First-principles data

Crystal	Symmetry	Case	Method	Remark	Theoretical E$_{gap}$ [eV]
BaAuGa$_{2}$	Cmcm	(001)-oriented surface, 10.8-Å-thick slab	DFT (PBEsol)	-	0.0
ordered Hf$_{0.6}$Ti$_{0.4}$Se$_{2}$	C2/m	-	r2SCAN+D3(BJ)	-	0.2
Li$_{2}$Ba$_{2}$ZrS$_{5}$	C2/m	(010)-oriented surface, 4.0-Å-thick slab	HSE06 hybrid DFT	-	3.5
Ta$_{2}$MoSi$_{2}$	P4/mbm	(100)-oriented surface, 6.5-Å-thick slab	DFT (PBEsol)	doubtful: the gap is so narrow that the bands may be crossed or inverted	0.1
Hf$_{5}$TaFe$_{4}$	P4/mmm	-	r2SCAN meta-GGA	-	0.0
Li$_{3}$BrI$_{2}$	Imm2	(100)-oriented surface, 10.9-Å-thick slab	HSE12s	-	5.5
Ta$_{2}$MoO$_{6}$	P4$_{2}$/mnm	-	DFT (PBEsol)	-	0.0
Ta$_{3}$W$_{2}$Mo	P2/m	(100)-oriented surface, 5.6-Å-thick slab	optB88-vdW	-	0.0